Q: What does rev-vdW-DF2 give for surface decomposition of Co(PF₃)* to Co* + PF₃* on the mixed Co/Si termination of CoSi(100)?
A: The Co-P distance in the transition state (breaking bond) is 3.86 Å, the magnitude of the transition state's imaginary frequency (rigid slab) is 72 cm-1, the net Bader charge on the adsorbate in the transition state is 0.05 e and the zero-point correction to the forward barrier is -0.01 eV.